Task: estimate the HSE06 hybrid DFT result for Co_In in bixbyite indium oxide (space group Ia3̄, cubic) (charge 0, spin 2, on the In site with 6 O at a mean 2.18 Å, about S6 symmetry, nucleus: In with 6 O at 2.17 to 2.19 Å, 5.07 Å from the atom with the most spin, mean of 6 alike) (remark: the isotropic part lacks core polarization).
Answer: isotropic ¹¹⁵In hyperfine coupling a -0.89 MHz and axial ¹¹⁵In hyperfine coupling b (A∥ = a + 2b) 0.11 MHz